[transition-state theory on r2SCAN+rVV10 (no better than guessing on published processes)] uncovered Mo(110) compared with a SiOCH surrogate, methylated amorphous SiO2 carrying 2.8 Si-bound CH3 and 1.4 OH per nm², initial uptake of bis(ethylcyclopentadienyl)ruthenium after the inhibitor ethanol (100 Pa; a layer with a one-molecule gap in each cell wherever it stays), precursor at 10 Pa (remark: this method missed its lab check on sticking probabilities; first steps on ideal surfaces, not a film's selectivity; one patch of a glass that a learned potential made; the slab may have a lower form; this approach missed its lab check on selectivity; uptake on Mo(110) is rough; uptake on SiOCH is rough): log10 of the uptake rate on Mo(110) over that on SiOCH (250 °C) = 10.7, log10 of the uptake rate on Mo(110) over that on SiOCH (350 °C) = 8.1